Relaxed structures from a DFT study of Au on Zn's site in ZnO (P63mc)

They can include metastable forms and reference structures, such as a clean host or a free molecule. Learned potentials proposed many of the starting structures, and made any amorphous part.

A periodic cell (AuO150Zn149, charge +1), relaxed in r2SCAN:
300
Lattice="16.1778 0 0 -8.0889 14.0103 0 0 0 15.6339" pbc="T T T"
Zn -0.041 1.918 0.026
Zn 3.276 1.918 0.026
Zn 6.517 1.931 0.008
Zn 9.706 1.903 0
Zn 12.895 1.931 0.007
Zn -1.636 4.696 0.003
Zn 4.871 4.696 0.003
Zn 8.102 4.709 -0.001
Zn 11.31 4.709 -0.001
Zn -3.225 7.47 0.004
Zn 6.46 7.47 0.004
Zn 9.706 7.502 0
Zn -4.804 10.23 0.042
Zn 8.038 10.23 0.042
Zn -1.596 10.285 0.002
Zn 4.831 10.285 0.002
Zn 0.046 13.104 0.011
Zn 3.188 13.104 0.011
Zn -3.03 13.206 0.1
Zn 6.265 13.206 0.1
O -6.472 12.919 1.765
O -0.014 1.841 2.006
O 3.249 1.841 2.007
O 6.488 1.885 1.983
O 9.706 1.884 1.976
O 12.924 1.885 1.983
O -1.617 4.663 1.981
O 1.617 4.654 1.964
O 4.851 4.663 1.981
O 8.092 4.686 1.975
O 11.32 4.686 1.975
O -3.228 7.467 1.979
O 0.002 7.465 1.971
O 3.232 7.465 1.971
O 6.462 7.467 1.979
O 9.706 7.482 1.975
O -4.837 10.249 2.003
O 8.071 10.249 2.003
O -1.609 10.276 1.98
O 1.617 10.276 1.974
O 4.843 10.276 1.98
O -3.196 13.095 2.049
O 0.01 13.087 1.986
O 3.224 13.087 1.986
O 6.43 13.095 2.049
Zn 1.617 0.861 2.473
Zn 8.099 0.945 2.614
Zn 11.313 0.945 2.614
Zn 4.883 0.964 2.643
Zn 14.529 0.964 2.643
Zn 0.004 3.727 2.6
Zn 3.23 3.727 2.6
Zn 6.479 3.754 2.611
Zn 9.706 3.75 2.606
Zn 12.933 3.754 2.611
Zn -1.609 6.53 2.607
Zn 1.617 6.522 2.592
Zn 4.844 6.53 2.607
Zn 8.089 6.549 2.608
Zn 11.323 6.549 2.608
Zn -3.206 9.323 2.622
Zn 0.009 9.328 2.602
Zn 3.226 9.328 2.602
Zn 6.44 9.323 2.622
Zn 9.706 9.338 2.621
Zn -4.812 12.122 2.583
Zn -1.578 12.128 2.638
Zn 1.617 12.136 2.616
Zn 4.813 12.128 2.638
Zn 8.046 12.122 2.583
O 1.617 0.873 4.49
O 4.864 0.934 4.611
O 8.092 0.935 4.589
O 11.32 0.935 4.589
O 14.548 0.934 4.611
O 0.004 3.723 4.578
O 3.23 3.723 4.578
O 6.474 3.739 4.586
O 9.706 3.742 4.582
O 12.938 3.739 4.586
O -1.615 6.53 4.583
O 1.617 6.527 4.572
O 4.849 6.53 4.583
O 8.088 6.544 4.584
O 11.324 6.544 4.584
O -3.227 9.335 4.595
O 0.004 9.33 4.579
O 3.23 9.33 4.579
O 6.461 9.335 4.595
O 9.706 9.341 4.595
O -4.861 12.142 4.563
O -1.606 12.131 4.608
O 1.617 12.137 4.59
O 4.841 12.131 4.608
O 8.096 12.142 4.563
Zn 0.022 1.847 5.16
Zn 3.212 1.847 5.16
Zn 6.482 1.877 5.221
Zn 9.706 1.877 5.214
Zn 12.93 1.877 5.221
Zn -1.612 4.659 5.205
Zn 1.617 4.664 5.204
Zn 4.846 4.659 5.205
Zn 8.09 4.675 5.211
Zn 11.322 4.676 5.211
Zn -3.23 7.461 5.213
Zn 0.005 7.462 5.206
Zn 3.229 7.462 5.206
Zn 6.464 7.461 5.213
Zn 9.706 7.469 5.216
Zn -4.846 10.266 5.199
Zn -1.604 10.26 5.222
Zn 1.617 10.267 5.211
Zn 4.839 10.26 5.222
Zn 8.08 10.266 5.199
Zn -6.472 13.06 5.231
Zn -3.228 13.07 5.196
Zn 0.009 13.082 5.22
Zn 3.226 13.082 5.22
Zn 6.463 13.07 5.196
O 0.002 1.859 7.151
O 3.232 1.859 7.151
O 6.476 1.87 7.195
O 9.706 1.873 7.19
O 12.936 1.87 7.195
O -1.617 4.661 7.183
O 1.617 4.659 7.182
O 4.851 4.661 7.183
O 8.089 4.672 7.187
O 11.323 4.672 7.187
O -3.232 7.462 7.19
O 0.003 7.464 7.183
O 3.231 7.464 7.183
O 6.467 7.462 7.19
O 9.706 7.47 7.193
O -4.849 10.259 7.185
O -1.613 10.266 7.197
O 1.617 10.269 7.188
O 4.848 10.266 7.197
O 8.083 10.259 7.185
O -6.472 13.059 7.241
O -3.227 13.072 7.182
O 0.006 13.08 7.195
O 3.229 13.08 7.195
O 6.461 13.072 7.182
Zn 4.855 0.939 7.792
Zn 8.094 0.937 7.819
Zn 11.318 0.937 7.818
Zn 14.557 0.939 7.792
Zn 1.617 0.969 7.771
Zn -0.002 3.727 7.8
Zn 3.236 3.727 7.8
Zn 6.473 3.74 7.814
Zn 9.706 3.739 7.815
Zn 12.939 3.74 7.814
Zn -1.611 6.528 7.809
Zn 1.617 6.526 7.812
Zn 4.845 6.528 7.809
Zn 8.088 6.535 7.816
Zn 11.324 6.535 7.816
Zn -3.224 9.323 7.815
Zn 0.006 9.327 7.817
Zn 3.228 9.327 7.817
Zn 6.458 9.323 7.815
Zn 9.706 9.331 7.812
Zn -4.808 12.111 7.782
Zn -1.602 12.136 7.808
Zn 1.617 12.134 7.815
Zn 4.836 12.136 7.809
Zn 8.042 12.111 7.782
O 1.617 0.932 9.788
O 4.851 0.934 9.775
O 8.089 0.936 9.795
O 11.323 0.936 9.795
O 14.561 0.934 9.775
O 0.003 3.716 9.78
O 3.231 3.716 9.78
O 6.471 3.739 9.79
O 9.706 3.742 9.792
O 12.941 3.739 9.79
O -1.611 6.527 9.786
O 1.617 6.521 9.789
O 4.845 6.527 9.786
O 8.089 6.544 9.794
O 11.323 6.544 9.794
O -3.227 9.334 9.795
O 0.003 9.329 9.794
O 3.231 9.329 9.794
O 6.462 9.334 9.795
O 9.706 9.349 9.796
O -4.831 12.128 9.812
O -1.608 12.135 9.788
O 1.617 12.133 9.792
O 4.843 12.135 9.788
O 8.066 12.128 9.812
Zn -6.472 13.059 10.01
Zn -0.014 1.866 10.429
Zn 3.249 1.866 10.429
Zn 6.474 1.873 10.413
Zn 9.706 1.875 10.42
Zn 12.938 1.873 10.413
Zn -1.611 4.661 10.411
Zn 1.617 4.656 10.415
Zn 4.846 4.661 10.411
Zn 8.088 4.673 10.417
Zn 11.324 4.673 10.417
Zn -3.225 7.457 10.413
Zn 0.005 7.46 10.418
Zn 3.229 7.46 10.418
Zn 6.459 7.457 10.413
Zn 9.706 7.47 10.422
Zn -4.842 10.239 10.428
Zn 8.076 10.239 10.428
Zn -1.606 10.268 10.42
Zn 1.617 10.267 10.42
Zn 4.84 10.268 10.42
Zn -3.196 13.093 10.408
Zn 0.009 13.079 10.413
Zn 3.225 13.079 10.413
Zn 6.431 13.093 10.408
O 0.012 1.815 12.396
O 3.222 1.815 12.396
O 6.474 1.878 12.391
O 9.706 1.885 12.396
O 12.938 1.878 12.391
O -1.607 4.649 12.386
O 1.617 4.639 12.392
O 4.841 4.649 12.386
O 8.09 4.684 12.394
O 11.322 4.684 12.394
O -3.224 7.454 12.39
O 0.005 7.461 12.395
O 3.229 7.461 12.395
O 6.458 7.454 12.39
O 9.706 7.493 12.402
O -4.833 10.253 12.409
O -1.61 10.279 12.4
O 1.617 10.273 12.397
O 4.844 10.279 12.4
O 8.068 10.253 12.409
O -3.192 13.095 12.385
O 0.014 13.093 12.389
O 3.22 13.092 12.389
O 6.426 13.095 12.385
Zn 8.094 0.948 13.023
Zn 11.318 0.948 13.023
Zn 4.871 0.95 13.045
Zn 14.541 0.95 13.045
Zn 0.001 3.707 13.032
Zn 3.234 3.707 13.032
Zn 6.474 3.748 13.019
Zn 12.938 3.748 13.019
Zn 9.706 3.75 13.022
Zn -1.605 6.515 13.02
Zn 1.617 6.512 13.022
Zn 4.84 6.515 13.02
Zn 8.088 6.546 13.022
Zn 11.324 6.547 13.022
Zn -3.198 9.304 13.026
Zn 0.008 9.326 13.025
Zn 3.226 9.326 13.025
Zn 6.432 9.304 13.026
Zn 9.706 9.349 13.043
Zn -1.571 12.142 13.034
Zn 1.617 12.14 13.019
Zn 4.805 12.142 13.034
Zn -4.662 12.063 13.058
Zn 7.897 12.063 13.058
Zn 1.617 0.974 13.156
O -6.472 12.894 13.288
O 4.899 0.996 15.015
O 8.101 0.953 15.002
O 11.311 0.953 15.002
O 14.513 0.996 15.015
O -0.034 3.784 14.998
O 3.268 3.784 14.998
O 6.492 3.779 14.996
O 9.706 3.764 15
O 12.92 3.779 14.996
O 1.617 6.535 14.997
O -1.62 6.554 14.994
O 4.854 6.554 14.994
O 8.094 6.576 15
O 11.318 6.576 15
O -3.208 9.337 15
O 0.004 9.337 15.001
O 3.23 9.337 15.001
O 6.442 9.337 15
O 9.706 9.397 15.022
O 1.617 12.136 14.995
O -1.551 12.152 15.007
O 4.785 12.152 15.007
O 1.617 1.2 15.057
O -4.525 12.145 15.101
O 7.759 12.145 15.101
Au -6.472 12.695 15.332
Zn 1.617 4.657 15.614
Zn 0.006 7.468 15.625
Zn 3.229 7.468 15.625
Zn 1.617 10.272 15.629

A periodic cell (AuO150Zn149, net moment 1 μB), relaxed in r2SCAN:
300
Lattice="16.1778 0 0 -8.0889 14.0103 0 0 0 15.6339" pbc="T T T"
Zn 3.263 1.938 0.018
Zn 6.469 1.868 0.003
Zn 9.688 1.863 0.002
Zn 12.897 1.869 0.004
Zn -1.657 4.695 0.011
Zn 4.863 4.698 0.004
Zn 8.075 4.658 0.002
Zn 11.303 4.659 0.003
Zn -3.234 7.427 0.011
Zn 9.684 7.433 0.004
Zn 6.475 7.484 -0.001
Zn -3.162 13.066 0.018
Zn 0.028 13.073 0.004
Zn 3.247 13.075 -0.001
Zn -0.162 1.969 0.063
Zn -4.847 10.085 0.063
O -0.027 1.89 2.017
O 3.238 1.89 1.985
O 6.462 1.864 1.979
O 9.695 1.865 1.98
O 12.929 1.87 1.982
O -1.631 4.675 1.988
O 1.612 4.677 1.979
O 4.854 4.68 1.982
O 8.08 4.663 1.98
O 11.313 4.665 1.981
O -3.239 7.46 1.988
O -0.002 7.472 1.978
O 3.238 7.477 1.976
O 6.474 7.477 1.978
O 9.701 7.461 1.982
O -4.848 10.241 2.017
O -1.616 10.268 1.979
O 1.622 10.275 1.976
O 4.86 10.279 1.97
O 8.101 10.277 1.969
O -6.425 13.104 2.022
O -3.216 13.069 1.985
O 0.008 13.074 1.982
O 3.24 13.078 1.978
O 6.479 13.086 1.969
Zn 8.12 12.161 2.542
Zn 4.842 0.928 2.609
Zn 8.079 0.93 2.61
Zn 11.313 0.932 2.608
Zn 14.54 0.929 2.621
Zn 1.61 0.958 2.601
Zn 6.462 3.731 2.61
Zn 9.697 3.731 2.61
Zn 12.932 3.736 2.613
Zn -0.006 3.763 2.628
Zn 3.234 3.758 2.616
Zn -1.615 6.541 2.617
Zn 1.621 6.547 2.604
Zn 4.856 6.549 2.607
Zn 8.08 6.53 2.608
Zn 11.318 6.531 2.613
Zn -3.216 9.323 2.628
Zn 0.008 9.34 2.604
Zn 3.245 9.346 2.599
Zn 9.692 9.326 2.621
Zn 6.48 9.351 2.594
Zn -4.837 12.125 2.601
Zn -1.601 12.131 2.616
Zn 1.627 12.141 2.607
Zn 4.866 12.146 2.594
O 8.099 12.149 4.544
O 1.617 0.948 4.585
O 4.848 0.932 4.586
O 8.083 0.932 4.587
O 11.318 0.934 4.585
O 14.553 0.937 4.595
O -0.002 3.747 4.6
O 3.235 3.744 4.591
O 6.465 3.733 4.587
O 9.7 3.733 4.587
O 12.937 3.737 4.589
O -1.617 6.54 4.592
O 1.619 6.543 4.583
O 4.854 6.542 4.585
O 8.085 6.534 4.585
O 11.322 6.534 4.589
O -3.228 9.334 4.6
O 0.004 9.34 4.583
O 3.238 9.343 4.578
O 6.475 9.344 4.574
O 9.705 9.334 4.595
O -4.843 12.136 4.585
O -1.612 12.139 4.591
O 1.621 12.142 4.585
O 4.858 12.145 4.574
Zn -0.004 1.873 5.21
Zn 3.235 1.874 5.214
Zn 6.465 1.866 5.214
Zn 9.7 1.866 5.214
Zn 12.933 1.868 5.214
Zn -1.627 4.672 5.219
Zn 1.619 4.679 5.219
Zn 4.854 4.677 5.215
Zn 8.083 4.667 5.214
Zn 11.317 4.667 5.216
Zn -3.239 7.465 5.219
Zn 0.002 7.474 5.214
Zn 3.237 7.477 5.21
Zn 6.472 7.48 5.207
Zn 9.702 7.466 5.214
Zn -4.852 10.27 5.21
Zn -1.611 10.272 5.219
Zn 1.622 10.274 5.21
Zn 4.857 10.277 5.201
Zn 8.089 10.29 5.194
Zn -6.465 13.081 5.188
Zn -3.232 13.074 5.214
Zn 0.005 13.075 5.215
Zn 3.242 13.075 5.207
Zn 6.484 13.07 5.194
O -0.002 1.871 7.189
O 3.235 1.872 7.193
O 6.467 1.866 7.192
O 9.701 1.866 7.191
O 12.934 1.869 7.19
O -1.624 4.671 7.195
O 1.618 4.675 7.195
O 4.852 4.673 7.193
O 8.084 4.668 7.191
O 11.318 4.667 7.192
O -3.239 7.467 7.195
O 0 7.473 7.192
O 3.235 7.475 7.188
O 6.471 7.475 7.185
O 9.703 7.466 7.19
O -4.853 10.272 7.189
O -1.615 10.273 7.195
O 1.619 10.274 7.188
O 4.854 10.275 7.179
O 8.088 10.28 7.174
O -6.467 13.079 7.174
O -3.234 13.076 7.193
O 0.001 13.075 7.193
O 3.236 13.076 7.185
O 6.475 13.075 7.174
Zn 1.615 0.934 7.809
Zn 4.85 0.933 7.819
Zn 8.084 0.932 7.818
Zn 11.319 0.932 7.816
Zn 14.555 0.932 7.801
Zn -0.003 3.74 7.812
Zn 3.234 3.74 7.82
Zn 6.466 3.734 7.818
Zn 9.701 3.734 7.819
Zn 12.936 3.735 7.819
Zn -1.618 6.539 7.82
Zn 1.619 6.543 7.82
Zn 4.853 6.543 7.815
Zn 8.083 6.536 7.816
Zn 11.32 6.535 7.819
Zn -3.234 9.337 7.812
Zn 0.004 9.34 7.82
Zn 3.239 9.343 7.815
Zn 6.472 9.345 7.806
Zn 9.701 9.338 7.801
Zn -4.855 12.141 7.809
Zn -1.616 12.141 7.82
Zn 1.621 12.141 7.815
Zn 4.857 12.143 7.806
Zn 8.093 12.146 7.803
O 1.612 0.938 9.792
O 4.846 0.931 9.799
O 8.082 0.931 9.796
O 11.317 0.932 9.793
O 14.55 0.935 9.778
O -0.004 3.744 9.789
O 3.232 3.739 9.798
O 6.464 3.733 9.796
O 9.7 3.733 9.796
O 12.935 3.736 9.795
O -1.618 6.539 9.796
O 1.618 6.541 9.797
O 4.852 6.541 9.793
O 8.083 6.535 9.793
O 11.32 6.534 9.795
O -3.231 9.334 9.789
O 0.002 9.341 9.797
O 3.238 9.343 9.792
O 6.47 9.343 9.783
O 9.702 9.332 9.778
O -4.853 12.137 9.792
O -1.618 12.139 9.798
O 1.619 12.141 9.793
O 4.854 12.142 9.783
O 8.093 12.145 9.783
Zn -0.016 1.874 10.399
Zn 3.231 1.872 10.419
Zn 6.466 1.866 10.423
Zn 9.701 1.865 10.421
Zn 12.935 1.866 10.419
Zn -1.625 4.671 10.42
Zn 1.612 4.673 10.423
Zn 4.851 4.675 10.42
Zn 8.082 4.668 10.421
Zn 11.317 4.667 10.424
Zn -3.24 7.467 10.42
Zn -0.001 7.473 10.423
Zn 3.236 7.476 10.422
Zn 6.47 7.478 10.419
Zn 9.701 7.469 10.419
Zn -4.857 10.259 10.399
Zn -1.619 10.269 10.423
Zn 1.621 10.274 10.422
Zn 4.857 10.277 10.42
Zn 8.09 10.274 10.407
Zn -6.47 13.078 10.405
Zn -3.235 13.072 10.419
Zn 0.002 13.073 10.42
Zn 3.239 13.073 10.419
Zn 6.47 13.079 10.407
O -0.032 1.885 12.376
O 3.227 1.874 12.403
O 6.459 1.862 12.402
O 9.694 1.864 12.399
O 12.927 1.87 12.396
O -1.633 4.672 12.396
O 1.608 4.672 12.402
O 4.85 4.676 12.398
O 8.078 4.663 12.399
O 11.312 4.664 12.401
O -3.243 7.46 12.396
O -0.002 7.472 12.4
O 3.235 7.476 12.399
O 6.471 7.479 12.395
O 9.7 7.459 12.396
O -4.856 10.24 12.376
O -1.622 10.267 12.402
O 1.62 10.273 12.399
O 4.861 10.279 12.397
O 8.098 10.271 12.378
O -6.458 13.085 12.392
O -3.236 13.068 12.402
O 0.003 13.072 12.398
O 3.24 13.074 12.395
O 6.472 13.087 12.378
Zn 4.841 0.928 13.022
Zn 8.079 0.929 13.026
Zn 11.314 0.93 13.022
Zn 14.544 0.935 13.024
Zn 1.583 0.969 12.988
Zn -0.015 3.745 13.03
Zn 3.231 3.748 13.025
Zn 6.461 3.732 13.026
Zn 9.696 3.731 13.026
Zn 12.933 3.735 13.027
Zn -1.62 6.538 13.023
Zn 1.618 6.542 13.028
Zn 4.855 6.546 13.025
Zn 8.079 6.532 13.022
Zn 11.318 6.532 13.027
Zn -3.236 9.324 13.03
Zn 0.003 9.34 13.028
Zn 3.244 9.346 13.026
Zn 6.482 9.349 13.028
Zn 9.699 9.327 13.024
Zn -4.841 12.096 12.988
Zn -1.61 12.134 13.025
Zn 1.624 12.141 13.025
Zn 4.865 12.149 13.028
Zn 8.085 12.141 13.022
O 4.845 0.93 15.006
O 8.075 0.927 15.005
O 11.297 0.931 15.001
O 14.51 0.945 15.001
O 1.491 1.26 14.984
O 6.458 3.729 15.005
O 9.69 3.728 15.005
O 12.924 3.737 15.008
O -0.037 3.801 15.004
O 3.244 3.783 15.002
O -1.611 6.543 14.999
O 8.071 6.517 15.001
O 11.315 6.523 15.008
O 1.623 6.55 15.005
O 4.858 6.554 15.002
O -3.198 9.277 15.004
O 0.012 9.34 15.005
O 3.248 9.348 15.003
O 6.482 9.34 15.003
O 9.691 9.293 15.001
O -4.635 11.871 14.984
O -1.574 12.128 15.002
O 1.633 12.14 15.002
O 8.037 12.113 14.954
O 4.858 12.153 15.003
Au -5.973 13.365 15.344
Zn 1.605 4.682 15.632
Zn 0.003 7.475 15.632
Zn 3.24 7.483 15.63
Zn -1.615 10.259 15.632
Zn 1.628 10.274 15.63
Zn 4.871 10.285 15.622
Zn 8.108 10.305 15.619
Zn 6.507 13.079 15.619

A periodic cell (AuO150Zn149, charge -1), relaxed in r2SCAN:
300
Lattice="16.1778 0 0 -8.0889 14.0103 0 0 0 15.6339" pbc="T T T"
Zn 3.289 1.912 0.003
Zn 6.514 1.893 0.01
Zn 9.71 1.872 0.007
Zn 12.914 1.868 0.004
Zn -1.647 4.692 0.011
Zn 4.87 4.692 0.003
Zn 8.093 4.672 0.007
Zn 11.315 4.665 0.007
Zn -3.231 7.437 0.011
Zn 9.692 7.448 0.004
Zn 6.474 7.479 0
Zn -3.172 13.101 0.003
Zn 0.027 13.081 0.004
Zn 3.243 13.077 0
Zn -0.135 1.942 0.053
Zn -4.858 10.121 0.053
O -0.026 1.893 2.011
O 3.248 1.895 1.979
O 6.479 1.873 1.988
O 9.705 1.87 1.985
O 12.933 1.871 1.983
O -1.629 4.677 1.988
O 1.615 4.677 1.974
O 4.86 4.679 1.982
O 8.09 4.668 1.985
O 11.32 4.668 1.985
O -3.235 7.46 1.989
O -0.001 7.472 1.978
O 3.235 7.474 1.977
O 6.471 7.467 1.98
O 9.705 7.463 1.983
O -4.845 10.24 2.011
O -1.614 10.269 1.974
O 1.618 10.274 1.977
O 4.85 10.273 1.969
O 8.085 10.26 1.971
O -3.206 13.074 1.979
O 0.01 13.078 1.982
O 3.23 13.08 1.98
O 6.456 13.081 1.971
O -6.463 13.082 2.194
Zn 1.617 0.938 2.574
Zn 4.847 0.931 2.596
Zn 8.089 0.932 2.612
Zn 11.321 0.932 2.609
Zn 14.551 0.922 2.612
Zn 6.469 3.738 2.612
Zn 9.704 3.735 2.614
Zn 12.938 3.735 2.612
Zn -0.002 3.757 2.619
Zn 3.235 3.752 2.607
Zn -1.614 6.541 2.617
Zn 1.619 6.542 2.602
Zn 4.853 6.545 2.608
Zn 8.085 6.537 2.609
Zn 11.321 6.536 2.612
Zn -3.219 9.329 2.62
Zn 0.003 9.34 2.602
Zn 3.239 9.342 2.599
Zn 6.47 9.343 2.591
Zn 9.691 9.339 2.612
Zn -4.851 12.14 2.574
Zn -1.605 12.135 2.607
Zn 1.623 12.139 2.608
Zn 4.855 12.141 2.591
Zn 8.1 12.149 2.556
O 4.859 0.938 4.578
O 8.091 0.934 4.59
O 11.318 0.935 4.587
O 14.548 0.939 4.589
O 1.618 0.971 4.589
O 6.471 3.739 4.59
O 9.704 3.735 4.592
O 12.937 3.739 4.59
O -0.005 3.754 4.595
O 3.239 3.752 4.585
O -1.616 6.54 4.593
O 1.617 6.543 4.582
O 4.851 6.541 4.586
O 8.086 6.533 4.587
O 11.324 6.533 4.59
O -3.223 9.328 4.595
O 0.003 9.338 4.582
O 3.232 9.339 4.579
O 6.462 9.331 4.573
O 9.704 9.328 4.589
O -4.822 12.124 4.589
O -1.603 12.138 4.585
O 1.618 12.14 4.586
O 4.841 12.14 4.573
O 8.062 12.128 4.58
Zn -6.47 13.077 5.104
Zn -0.004 1.873 5.196
Zn 3.239 1.875 5.197
Zn 6.47 1.868 5.209
Zn 9.705 1.868 5.218
Zn 12.935 1.87 5.213
Zn -1.625 4.673 5.219
Zn 1.619 4.675 5.213
Zn 4.855 4.675 5.215
Zn 8.087 4.669 5.218
Zn 11.321 4.669 5.219
Zn -3.237 7.466 5.219
Zn 0.002 7.474 5.215
Zn 3.234 7.475 5.211
Zn 6.47 7.473 5.209
Zn 9.704 7.466 5.213
Zn -4.851 10.269 5.196
Zn -1.613 10.274 5.213
Zn 1.619 10.273 5.211
Zn 4.853 10.275 5.199
Zn 8.082 10.273 5.19
Zn -3.229 13.076 5.197
Zn 0.005 13.076 5.215
Zn 3.235 13.076 5.209
Zn 6.466 13.072 5.19
O -6.47 13.077 7.124
O -0.01 1.877 7.178
O 3.244 1.877 7.179
O 6.475 1.871 7.187
O 9.704 1.869 7.195
O 12.931 1.873 7.189
O -1.624 4.673 7.195
O 1.618 4.676 7.19
O 4.854 4.674 7.192
O 8.088 4.669 7.195
O 11.321 4.669 7.196
O -3.236 7.466 7.195
O 0 7.473 7.194
O 3.234 7.473 7.19
O 6.469 7.469 7.187
O 9.705 7.461 7.189
O -4.851 10.262 7.178
O -1.613 10.272 7.19
O 1.617 10.273 7.19
O 4.849 10.272 7.178
O 8.084 10.262 7.17
O -3.224 13.08 7.179
O 0.003 13.076 7.192
O 3.231 13.077 7.187
O 6.457 13.079 7.17
Zn 1.616 0.928 7.761
Zn 4.853 0.934 7.804
Zn 8.087 0.933 7.818
Zn 11.322 0.931 7.82
Zn 14.555 0.933 7.796
Zn -0.001 3.738 7.81
Zn 3.234 3.738 7.814
Zn 6.468 3.736 7.818
Zn 9.704 3.735 7.823
Zn 12.94 3.736 7.823
Zn -1.617 6.539 7.824
Zn 1.618 6.54 7.823
Zn 4.852 6.541 7.82
Zn 8.085 6.538 7.82
Zn 11.322 6.537 7.823
Zn -3.235 9.339 7.81
Zn 0.001 9.341 7.823
Zn 3.237 9.342 7.818
Zn 6.468 9.341 7.807
Zn 9.703 9.338 7.796
Zn -4.86 12.145 7.761
Zn -1.618 12.141 7.814
Zn 1.619 12.14 7.82
Zn 4.852 12.14 7.807
Zn 8.093 12.145 7.752
O 1.615 0.944 9.744
O -4.847 12.136 9.744
O 8.076 12.135 9.729
O 4.854 0.935 9.78
O 8.087 0.933 9.795
O 11.321 0.932 9.796
O 14.551 0.935 9.77
O -0.002 3.744 9.785
O 3.233 3.741 9.791
O 6.469 3.736 9.795
O 9.704 3.735 9.8
O 12.939 3.736 9.798
O -1.618 6.539 9.8
O 1.617 6.539 9.799
O 4.852 6.539 9.796
O 8.085 6.537 9.796
O 11.322 6.536 9.798
O -3.23 9.335 9.785
O 0 9.34 9.799
O 3.235 9.34 9.795
O 6.464 9.338 9.781
O 9.703 9.332 9.77
O -1.615 12.139 9.791
O 1.618 12.141 9.796
O 4.847 12.138 9.781
Zn -6.48 13.072 10.335
Zn -0.005 1.865 10.387
Zn 3.229 1.864 10.399
Zn 6.466 1.866 10.421
Zn 9.704 1.866 10.425
Zn 12.943 1.864 10.422
Zn -1.619 4.668 10.425
Zn 1.615 4.668 10.426
Zn 4.851 4.671 10.423
Zn 8.085 4.67 10.425
Zn 11.322 4.669 10.429
Zn -3.238 7.473 10.425
Zn 0 7.473 10.428
Zn 3.236 7.474 10.427
Zn 6.47 7.478 10.424
Zn 9.703 7.476 10.422
Zn -4.859 10.272 10.387
Zn -1.622 10.273 10.426
Zn 1.619 10.274 10.427
Zn 4.856 10.277 10.424
Zn 8.088 10.281 10.394
Zn -3.243 13.074 10.399
Zn -0.001 13.074 10.423
Zn 3.24 13.073 10.424
Zn 6.476 13.073 10.394
O -6.483 13.07 12.289
O -0.022 1.876 12.358
O 3.237 1.87 12.374
O 6.471 1.869 12.394
O 9.703 1.867 12.4
O 12.935 1.87 12.397
O -1.623 4.67 12.399
O 1.613 4.667 12.403
O 4.852 4.673 12.399
O 8.086 4.668 12.4
O 11.321 4.669 12.405
O -3.238 7.468 12.399
O 0.001 7.473 12.404
O 3.233 7.474 12.402
O 6.47 7.477 12.397
O 9.704 7.465 12.397
O -4.858 10.252 12.358
O -1.624 10.272 12.403
O 1.618 10.272 12.402
O 4.857 10.277 12.398
O 8.093 10.266 12.359
O -3.233 13.078 12.374
O 0.001 13.075 12.399
O 3.238 13.074 12.397
O 6.466 13.085 12.359
Zn 1.6 0.93 12.967
Zn 4.845 0.929 13.023
Zn 8.084 0.932 13.027
Zn 11.323 0.929 13.024
Zn 14.559 0.926 13.018
Zn -0.006 3.724 13.033
Zn 3.233 3.729 13.027
Zn 6.466 3.734 13.027
Zn 9.703 3.734 13.028
Zn 12.941 3.734 13.03
Zn -1.619 6.538 13.026
Zn 1.618 6.535 13.032
Zn 4.855 6.542 13.028
Zn 8.084 6.54 13.024
Zn 11.321 6.539 13.03
Zn -3.249 9.342 13.033
Zn -0.003 9.343 13.032
Zn 3.243 9.345 13.031
Zn 9.699 9.345 13.018
Zn 6.487 9.355 13.032
Zn -4.866 12.13 12.967
Zn -1.625 12.145 13.027
Zn 1.622 12.143 13.028
Zn 4.873 12.15 13.032
Zn 8.101 12.15 13.021
O 1.512 1.31 14.939
O -4.581 11.863 14.939
O 7.985 12.083 14.93
O 8.107 0.935 15.005
O 11.31 0.933 15.002
O 14.514 0.941 14.995
O 4.922 0.974 14.995
O 9.703 3.735 15.007
O 12.929 3.738 15.01
O -0.037 3.796 15.004
O 3.259 3.78 15.001
O 6.481 3.752 15.005
O -1.611 6.542 15.001
O 1.621 6.543 15.009
O 8.08 6.526 15.002
O 11.319 6.527 15.01
O 4.856 6.55 15.003
O -3.203 9.279 15.004
O 0.005 9.342 15.009
O 3.241 9.344 15.007
O 6.47 9.324 15.003
O 9.69 9.298 14.995
O -1.568 12.141 15.001
O 1.629 12.139 15.003
O 4.839 12.15 15.003
Au -5.863 13.427 15.225
Zn 1.614 4.663 15.624
Zn 0.003 7.475 15.631
Zn 3.238 7.478 15.63
Zn -1.626 10.275 15.624
Zn 1.624 10.275 15.63
Zn 4.873 10.286 15.617
Zn 8.103 10.312 15.618
Zn 6.51 13.07 15.618
